Q: What does r2SCAN+rVV10 give for a (011) slab of europous chloride (Pnma) (Cl-terminated, with Cl and Eu beneath, from the bulk band edges)?
A: The electron affinity is 2.6 eV.

Task: estimate the HSE06 hybrid DFT result for the (10-1) surface of TiSe3 (P21/m) (ending in Se over 2 Se, from the bulk band edges).
Answer: ionization energy 5.0 eV